Computed values

Task: estimate the HSE06 on r²SCAN+rVV10 geometries result for brookite TiO2 with 1 Ce for Ti in 16 formula units (stress-free) (remark: the same calculation in r2SCAN+rVV10 missed its lab check; the rutile cell can't hold a distortion that may lower it; these methods wrongly put other TiO2 phases below rutile; the brookite cell's phonons weren't tested).
Answer: ΔE vs. rutile -54.3 meV per formula unit

Task: estimate the r²SCAN+rVV10 result for the 16-formula-unit cell of α-PbO2-phase TiO2 containing 1 Ga and 1 V in place of Ti atoms (most stable of the configurations tested, unstressed) (remark: this method missed its lab check; these methods wrongly put other TiO2 phases below rutile; the α-PbO2-type cell's phonons weren't tested).
Answer: ΔE vs. rutile -29.4 meV per formula unit

Task: estimate the DFT-LDA result for anatase-type TiO2 with 4 substitutional V and 1 vacancy, all on the Ti sublattice, per 16-formula-unit cell (most stable of the configurations tested, unstressed) (remark: the same calculation in r2SCAN+rVV10 missed its lab check; these methods wrongly put other TiO2 phases below rutile).
Answer: ΔE vs. rutile -42.2 meV per formula unit

Task: estimate the DFT-LDA result for α-PbO2-type TiO2 with 1 Bi for Ti and 1 F for O in 16 formula units (lowest arrangement found, stress-free) (remark: the same calculation in r2SCAN+rVV10 missed its lab check; the rutile cell can't hold a distortion that may lower it; these methods wrongly put other TiO2 phases below rutile; the α-PbO2-type cell's phonons weren't tested).
Answer: ΔE vs. rutile -37.3 meV per formula unit

Q: What does r²SCAN+rVV10 give for In/Cl co-substituted TiO2 (α-PbO2 type, 16 f.u., 1 In replacing Ti and 1 Cl replacing O) (most stable of the configurations tested, unstressed) (remark: this method missed its lab check; the rutile cell can't hold a distortion that may lower it; these methods wrongly put other TiO2 phases below rutile; the α-PbO2-type cell's phonons weren't tested)?
A: The ΔE vs. rutile is -7.4 meV per formula unit.

Task: estimate the HSE06 on r²SCAN+rVV10 geometries result for the 16-formula-unit cell of α-PbO2-phase TiO2 containing 1 In and 1 V in place of Ti atoms (most stable of the configurations tested, unstressed) (remark: the same calculation in r2SCAN+rVV10 missed its lab check; these methods wrongly put other TiO2 phases below rutile; the α-PbO2-type cell's phonons weren't tested).
Answer: ΔE vs. rutile -19.8 meV per formula unit

Q: What does HSE06 on r²SCAN+rVV10 geometries give for TiO2:Bi,Ta (α-PbO2 type, 1 Bi_Ti + 1 Ta_Ti per 16 f.u.) (most stable of the configurations tested, unstressed) (remark: the same calculation in r2SCAN+rVV10 missed its lab check; the rutile cell can't hold a distortion that may lower it; these methods wrongly put other TiO2 phases below rutile; the α-PbO2-type cell's phonons weren't tested)?
A: The ΔE vs. rutile is -31.7 meV per formula unit.

Task: estimate the DFT-LDA result for anatase TiO2 with 1 Sc for Ti and 1 Sb for Ti in 16 formula units (lowest arrangement found, stress-free) (remark: the same calculation in r2SCAN+rVV10 missed its lab check; these methods wrongly put other TiO2 phases below rutile).
Answer: ΔE vs. rutile -12.2 meV per formula unit

Task: estimate the r²SCAN+rVV10 result for an anatase TiO2 supercell of 16 formula units with 1 Ti replaced by Nd and 1 H added interstitially (most stable of the configurations tested, unstressed) (remark: this method missed its lab check; the rutile cell is partly reconstructed; the rutile cell can't hold a distortion that may lower it; these methods wrongly put other TiO2 phases below rutile).
Answer: ΔE vs. rutile 5.3 meV per formula unit

Task: estimate the HSE06 on r²SCAN+rVV10 geometries result for TiO2 (anatase, 16 f.u.) with Ti partially replaced by 1 In and 1 Sb (most stable of the configurations tested, unstressed) (remark: the same calculation in r2SCAN+rVV10 missed its lab check; the rutile cell can't hold a distortion that may lower it; these methods wrongly put other TiO2 phases below rutile).
Answer: ΔE vs. rutile -55.7 meV per formula unit